Simulation summary

Q: What does the study of a defect (r2SCAN, against HSE06's band edges) give for N on O's site in Na4SiO4 in P-1?
A: The defect's formation energy in mid-gap, under the growth that favours it is 1.62 eV.

Task: estimate the the study of a defect (r2SCAN, against HSE06's band edges, with one trapped carrier's self-interaction removed) result for P on the S site (P_S) in tetragonal K₂Zn₃S₄ in P4̄m2.
Answer: defect's formation energy in mid-gap, under the growth that favours it 0.58 eV

Task: estimate the the study of a defect (r2SCAN+rVV10, against HSE06's band edges) result for a H interstitial (Hᵢ) in orthorhombic Bi₂S₃.
Answer: defect's formation energy in mid-gap, under the growth that favours it 0.53 eV

Q: What does the study of a defect (r2SCAN+rVV10, against HSE06's band edges) give for Se on the Br site (Se_Br) in rhombohedral Na₂HfBr₆ in R3̄?
A: The defect's formation energy in mid-gap, under the growth that favours it is 1.48 eV, the peak energy of the emission is 1.49 eV and the defect's classical barrier to capture is 0.60 eV.

Task: estimate the the study of a defect (r2SCAN+rVV10, against HSE06's band edges) result for a H interstitial (Hᵢ) in cubic Y₂MgSe₄ in Fd3̄m.
Answer: defect's formation energy in mid-gap, under the growth that favours it 1.48 eV

Task: estimate the the study of a defect (r2SCAN, against HSE06's band edges) result for P on the S site (P_S) in rhombohedral NaYS₂ in R3̄m.
Answer: defect's formation energy in mid-gap, under the growth that favours it 1.22 eV, peak energy of the emission 1.46 eV and defect's classical barrier to capture 1.04 eV

Q: What does the study of a defect (r2SCAN+rVV10, against HSE06's band edges) give for interstitial H in BaAsSe3 in P21/c?
A: The defect's formation energy in mid-gap, under the growth that favours it is 1.38 eV.

Q: What does the study of a defect (r2SCAN+rVV10, against HSE06's band edges) give for P on the S site (P_S) in chalcopyrite CuAlS₂ in I4̄2d?
A: The defect's formation energy in mid-gap, under the growth that favours it is 0.65 eV.

Task: estimate the the study of a defect (r2SCAN, against HSE06's band edges) result for interstitial H in SrCa2Bi2 in P-3m1.
Answer: defect's formation energy in mid-gap, under the growth that favours it 1.27 eV

Task: estimate the the study of a defect (r2SCAN+rVV10, against HSE06's band edges) result for interstitial H in CsBaSb in Pnma.
Answer: defect's formation energy in mid-gap, under the growth that favours it 1.19 eV

Q: What does the study of a defect (r2SCAN, against HSE06's band edges, with one trapped carrier's self-interaction removed) give for Ba on the Rb site (Ba_Rb) in K2NiF4-type Rb₂ZnF₄ in I4/mmm?
A: The defect's formation energy in mid-gap, under the growth that favours it is -0.46 eV.

Q: What does the study of a defect (r2SCAN+rVV10, against HSE06's band edges) give for a H interstitial (Hᵢ) in orthorhombic Ba₂YAlPo₅ in Cmc2₁?
A: The defect's formation energy in mid-gap, under the growth that favours it is 1.70 eV and the formation energy of interstitial H⁺ at the valence-band top is 1.13 eV.

Task: estimate the the study of a defect (r2SCAN, against HSE06's band edges) result for a H interstitial (Hᵢ) in tetragonal BaHfN₂ in P4/nmm.
Answer: defect's formation energy in mid-gap, under the growth that favours it 0.30 eV and formation energy of interstitial H⁺ at the valence-band top -0.84 eV

Task: estimate the the study of a defect (r2SCAN, against HSE06's band edges, with one trapped carrier's self-interaction removed) result for P on the S site (P_S) in tetragonal Na₂Be₃S₄ in P4̄m2.
Answer: defect's formation energy in mid-gap, under the growth that favours it 0.55 eV

Q: What does the study of a defect (r2SCAN, against HSE06's band edges) give for interstitial H in K2SnO2 in P212121?
A: The defect's formation energy in mid-gap, under the growth that favours it is 1.33 eV.

Q: What does the study of a defect (r2SCAN+rVV10, against HSE06's band edges) give for P on the S site (P_S) in orthorhombic YAgS₂ in Pnma?
A: The defect's formation energy in mid-gap, under the growth that favours it is 1.71 eV, the peak energy of the acceptor's emission is 1.90 eV and the defect's classical barrier to capture is 1.96 eV.

Task: estimate the the study of a defect (r2SCAN+rVV10, against HSE06's band edges) result for Zn on the Ga site (Zn_Ga) in orthorhombic Ga₄AlAs₅ in Cmc2₁.
Answer: defect's formation energy in mid-gap, under the growth that favours it -0.33 eV

Q: What does the study of a defect (r2SCAN+rVV10, against HSE06's band edges, with one trapped carrier's self-interaction removed) give for a missing Li atom (v_Li) in tetragonal KLiTe in P4/nmm?
A: The defect's formation energy in mid-gap, under the growth that favours it is -0.09 eV.

Q: What does the study of a defect (r2SCAN+rVV10, against HSE06's band edges, with one trapped carrier's self-interaction removed) give for P on S's site in Zn2Al2S5 in C2?
A: The defect's formation energy in mid-gap, under the growth that favours it is 0.38 eV.

Q: What does the study of a defect (r2SCAN+rVV10, against HSE06's band edges) give for a H interstitial (Hᵢ) in cubic Cs₂SeBr₆ in Fm3̄m?
A: The defect's formation energy in mid-gap, under the growth that favours it is 1.01 eV.

Q: What does the study of a defect (r2SCAN, against HSE06's band edges) give for a H interstitial (Hᵢ) in monoclinic SrSn₃S₄ in Cm?
A: The defect's formation energy in mid-gap, under the growth that favours it is 1.37 eV.

Task: estimate the the study of a defect (r2SCAN, against HSE06's band edges, with one trapped carrier's self-interaction removed) result for a H interstitial (Hᵢ) in rhombohedral ScWN₃ in R3̄.
Answer: defect's formation energy in mid-gap, under the growth that favours it 0.27 eV

Task: estimate the the study of a defect (r2SCAN, against HSE06's band edges) result for a H interstitial (Hᵢ) in monoclinic CsBa₃(N₃)Te₃ in P2/m.
Answer: defect's formation energy in mid-gap, under the growth that favours it 1.73 eV and formation energy of interstitial H⁺ at the valence-band top 0.67 eV